Computed values

optB88-vdW//rev-vdW-DF2 predicts that CH3C(C)CH2 adsorbed on Al/Ru-terminated RuAl(110) (remark: the same calculation in rev-vdW-DF2 missed its lab check) has a formation energy (against CH4(g) and H2(g)) of 3.13 eV. r²SCAN predicts that N on O's site near the interface of amorphous Al2O3 on amorphous InGa3Zn2O8 (1.2 Å into the amorphous Al2O3 from interface 1, at a site bonded to 2 Al + 1 Ga, Fermi level at the VBM of amorphous InGa3Zn2O8, against N2 molecules and O2 molecules) (remark: one site in one model; not checked against measurements) has a formation energy (charge 0) of 4.93 eV and a formation energy (charge -1) of 6.07 eV. r²SCAN+rVV10//rev-vdW-DF2 gives the SiH2I adsorbate on a tetragonal MoSi2(112) slab with Si termination and a pre-existing Cl adlayer of 8.1 atoms nm⁻² (surface cell area 1.24 nm²) (remark: the same calculation in rev-vdW-DF2 missed its lab check on clean surfaces; the surface itself rearranges; the layer rearranges into a lower form than its reference; the layer has a lower arrangement that the search missed; may include a further rebuilding of the surface) a formation energy (against SiH4(g), HI(g) and H2(g)) of -0.30 eV and a change in adsorption energy from the clean surface (positive if weaker) of 1.53 eV. HSE06 gives interstitial H at the interfaces of SiO2 on both polar surfaces of Al0.25Ga0.75N (2.4 Å into the amorphous SiO2 from interface 1, the metal face, (0001), of Al0.25Ga0.75N against SiO2, bonded to 1 O at charge +1, bonded to 1 Al + 1 Si at charge -1, Fermi level at the VBM of Al0.25Ga0.75N, against H2 molecules) (remark: one site in one model; its depth differs with its charge; not checked against measurements) a formation energy (charge -1) of 2.99 eV. optB88-vdW//rev-vdW-DF2 gives Ni(Me-amd) adsorbed on Al-terminated NiAl(100) (Me-amd: N,N'-dimethylacetamidinate) (remark: the same calculation in rev-vdW-DF2 missed its lab check) a formation energy (against Ni(s), CH4(g), NH3(g) and H2(g)) of 1.36 eV. HSE06 gives H interstitial close to the Si(001)/Al2O3 interface (0.8 Å into the amorphous Al2O3 from interface 2, the lower (001) face of Si against Al2O3, bonded to 1 O at charge +1, bonded to 1 Si at charge -1, Fermi level at the VBM of Si, against H2 molecules) (remark: one site in one model; not checked against measurements) a formation energy (charge +1) of 0.06 eV. RPBE//rev-vdW-DF2 gives SiHCl2 adsorbed on Si-terminated MnP-type RhSi(011) (axes b < a < c) precovered with 4.4 CH2CHCH2 per nm² (1.58 nm² cell) (remark: the same calculation in rev-vdW-DF2 missed its lab check on clean surfaces; the layer rearranges into a higher form than its reference, and a lower one may exist) a formation energy (against HCl(g), SiH4(g) and H2(g)) of -0.32 eV. RPBE//rev-vdW-DF2 gives HCO adsorbed on Mo(110) precovered with 3.6 PF3 per nm² (1.12 nm² cell) (remark: the same calculation in rev-vdW-DF2 missed its lab check on clean surfaces) a formation energy (against CH4(g), H2O(g) and H2(g)) of 0.89 eV and a change in adsorption energy from the clean surface (positive if weaker) of -0.07 eV. HSE06 (relaxed in HSE06) predicts that an H-occupied O vacancy in amorphous Ga-Zn oxide with Ga:Zn = 5:1 (mean over sites, E_F = E_c, versus ½O2 and ½H2) (remark: a learned potential made the glass; not checked against measurements; at some sites another trap is over 1 eV lower) has a formation energy (charge -1) of 4.24 eV. r²SCAN+rVV10//rev-vdW-DF2 predicts that CH2CHCH adsorbed on the mixed aluminum/iridium-terminated (110) face of IrAl already carrying 3.9 aluminum adatoms per square nanometer (surface cell area 1.02 nm²) (remark: the same calculation in rev-vdW-DF2 missed its lab check on clean surfaces) has a formation energy (against CH4(g) and H2(g)) of 2.06 eV and a change in adsorption energy from the clean surface (positive if weaker) of -1.00 eV. optB88-vdW//rev-vdW-DF2 predicts that Hf(cyclo[CCHCHCHCH])Cp adsorbed on Si-terminated HfSi(210) (axes b < c < a) (remark: the same calculation in rev-vdW-DF2 missed its lab check) has a formation energy (against Hf(s), CH4(g) and H2(g)) of 8.78 eV. r²SCAN predicts that interstitial boron near the interface of SiO2 on Si3N4 (1.1 Å into the amorphous Si3N4 from interface 2, bonded to 1 N + 2 O at charge +3, bonded to 1 N + 1 O + 1 Si at charge -1, Fermi level at the VBM of amorphous Si3N4, against α-rhombohedral B) (remark: one site in one model; not checked against measurements) has a formation energy (charge +1) of 0.88 eV. r²SCAN+rVV10//rev-vdW-DF2 gives O adatom on Si-terminated Mo3Si(110) at an O precoverage of 17.7 nm⁻² (surface cell area 1.35 nm²) (remark: the same calculation in rev-vdW-DF2 missed its lab check on clean surfaces; the surface itself rearranges; the layer rearranges into a lower form than its reference; the layer has a lower arrangement that the search missed; may include a further rebuilding of the surface) a formation energy (against H2O(g) and H2(g)) of -0.83 eV and a change in adsorption energy from the clean surface (positive if weaker) of -0.23 eV. optB88-vdW//rev-vdW-DF2 gives Al(CH3)2 adsorbed on the Cp-precovered, Al/Sc-terminated Al3Sc(111) surface (3.0 Cp/nm²) (surface cell area 2.03 nm²) (remark: the same calculation in rev-vdW-DF2 missed its lab check on clean surfaces; the surface itself rearranges; may include a further rebuilding of the surface) a formation energy (against Al(s), CH4(g) and H2(g)) of 0.36 eV. r²SCAN+rVV10//rev-vdW-DF2 gives CH3CO adsorbate on Al/Cu-terminated η2-CuAl(001) slab (axes b < c < a) (remark: the same calculation in rev-vdW-DF2 missed its lab check) a formation energy (against CH4(g), H2O(g) and H2(g)) of 1.56 eV. HISS gives vacant O site near the boundary between HfO2 and GaN(0001) (N-face (000-1) GaN/a-HfO2 interface 2, site 3.9 Å into the HfO2, bonded to 4 Hf, E_F = E_VBM of GaN, μ from O2 molecules) (remark: one site in one model; not checked against measurements) a formation energy (charge +1) of 3.53 eV and a formation energy (charge 0) of 6.60 eV. r²SCAN+rVV10//rev-vdW-DF2 gives adsorbed SiICH3 on Sc–Si-terminated ScSi(010) (lattice constants ordered c < a < b) (remark: the same calculation in rev-vdW-DF2 missed its lab check; some starts fell apart, so it may be short-lived) a formation energy (against CH4(g), SiH4(g), HI(g) and H2(g)) of -0.11 eV. r²SCAN+rVV10//rev-vdW-DF2 predicts that SiHCl2 on PF3-covered, Si-terminated CoSi2(111) (PF3 coverage 1.8 nm⁻²) (surface cell area 1.12 nm²) (remark: the same calculation in rev-vdW-DF2 missed its lab check on clean surfaces) has a formation energy (against HCl(g), SiH4(g) and H2(g)) of -2.82 eV and a change in adsorption energy from the clean surface (positive if weaker) of -0.02 eV. optB88-vdW//rev-vdW-DF2 gives CH3CHOH on acac-precovered Ru(0001) (2.5 acac/nm²) (1.59 nm² cell, acac: acetylacetonate) (remark: the same calculation in rev-vdW-DF2 missed its lab check on clean surfaces) a formation energy (against CH4(g), H2O(g) and H2(g)) of 1.24 eV. r²SCAN gives interstitial H close to the a-Al2O3/(-201)-oriented β-Ga2O3 interface (4.2 Å into the amorphous Al2O3 from interface 2, bonded to 1 O at charge +1, bonded to 2 Al at charge -1, Fermi level at the VBM of β-Ga2O3, against H2 molecules) (remark: one site in one model; not checked against measurements) a formation energy (charge +1) of -3.08 eV and a formation energy (charge 0) of 2.30 eV. r²SCAN predicts that an O vacancy near the interface of a-Al2O3 on In2O3(001) in the bixbyite (Ia-3) structure (7.2 Å into the bixbyite In2O3 from interface 2, at a site bonded to 4 In, Fermi level at the VBM of bixbyite In2O3, against O2 molecules) (remark: one site in one model; not checked against measurements) has a formation energy (charge +2) of 0.19 eV, a formation energy (charge +1) of 2.12 eV and a formation energy (charge 0) of 4.19 eV. optB88-vdW//rev-vdW-DF2 gives atomic hydrogen adsorbed on the Si-terminated (111) surface of NiSi2 with 8.7 preadsorbed chlorine atoms per nm² (surface cell area 1.15 nm²) (remark: the same calculation in rev-vdW-DF2 missed its lab check on clean surfaces; the surface itself rearranges) a formation energy (against H2(g)) of -0.06 eV and a change in adsorption energy from the clean surface (positive if weaker) of 0.24 eV. HISS predicts that O interstitial in amorphous Ga-Zn-O (Ga:Zn = 1:1) (site that relaxes to a peroxide ion in charge state 0, with one O bonded to two Ga at 1.92 and 1.93 Å and the second O to two Zn at 2.04 and 2.13 Å, E_F = E_CBM, μ referenced to ½O2) (remark: a learned potential made the glass; not checked against measurements, and a related check on crystals missed; a single hole may be bound too weakly; one site in one model; may include the glass's own relaxation; a lower form of another sort isn't counted) has a formation energy (charge -1) of -0.11 eV. RPBE//rev-vdW-DF2 predicts that C2 adsorbed on the mixed aluminum/cobalt-terminated (110) face of CoAl already carrying 14.3 aluminum adatoms per square nanometer (surface cell area 0.91 nm²) (remark: the same calculation in rev-vdW-DF2 missed its lab check on clean surfaces; an adsorbed state may be short-lived) has a formation energy (against CH4(g) and H2(g)) of 4.35 eV. HSE06 predicts that Ge on Si's site near the interface of SiO2 on Si0.75Ge0.25(001) strained to Si (1.8 Å into the amorphous SiO2 from interface 2, at a site bonded to 4 O, Fermi level at the VBM of Si0.75Ge0.25, against Ge and Si) (remark: one site in one model; not checked against measurements) has a formation energy (charge 0) of 3.26 eV. HISS gives interstitial H near the a-HfO2/a-SiO2 interface (host a-HfO2, depth from interface 1: 4.0 Å, bonded neighbors: 1 O at q = +2, 3 Hf at q = -1, Fermi level: VBM of a-HfO2, reservoir: H2 molecules) (remark: one site in one model; the H stays a proton, with its electrons on the stack's own atoms; not checked against measurements) a formation energy (charge 0) of 2.47 eV. HSE06 predicts that interstitial hydrogen close to the interface of Al2O3 with the (0001) face of 4H-SiC (0.4 Å into the amorphous Al2O3 from interface 2, the C face, (000-1), of 4H-SiC against Al2O3, bonded to 1 C at charge +1, bonded to 1 C at charge -1, Fermi level at the VBM of 4H-SiC, against H2 molecules) (remark: one site in one model; the H stays a proton, with its electrons on the stack's own atoms; not checked against measurements) has a formation energy (charge 0) of 1.03 eV. rev-vdW-DF2 gives Zr(CH3)Cp2Cl adsorbed on Al-terminated D023-ZrAl3(110) (remark: this method missed its lab check) a formation energy (against Zr(s), CH4(g), HCl(g) and H2(g)) of 7.76 eV. HSE06 gives interstitial F in amorphous InGaZnO4 (at a site where it rests at charge -1 as a fluoride ion, with F bonded to In at 2.10 Å, Zn at 2.24 Å, In at 2.32 Å, Fermi level at the conduction band minimum, against ½F2) (remark: a learned potential made the glass; not checked against measurements; one site in one model; includes a lasting rearrangement of the glass) a formation energy (charge -1) of -3.41 eV. r²SCAN gives interstitial O in amorphous Ga-Zn oxide (Ga:Zn = 2:1) (at a site where it rests at charge 0 as a peroxide ion, with O bonded to Ga at 1.89 Å, Ga at 2.00 Å, Zn at 2.45 Å, and O bonded to Zn at 1.97 Å, Ga at 2.07 Å, Fermi level at the conduction band minimum, against ½O2) (remark: a learned potential made the glass; not checked against measurements, and a related check on crystals missed; a single hole may be bound too weakly; one site in one model) a formation energy (charge -1) of -0.19 eV. rev-vdW-DF2 predicts that incoming N atom adsorbed on Ir(111) with 2.9 PF3 per nm² already on the surface (surface cell area 1.03 nm²) (remark: this method missed its lab check on clean surfaces) has a formation energy (against NH3(g) and H2(g)) of 0.56 eV and a change in adsorption energy from the clean surface (positive if weaker) of 0.06 eV. optB88-vdW//rev-vdW-DF2 predicts that Al(N(CH3)2)Cp adsorbed on Al-terminated Ni2Al3(10-11) (remark: the same calculation in rev-vdW-DF2 missed its lab check) has a formation energy (against Al(s), CH4(g), NH3(g) and H2(g)) of 5.08 eV.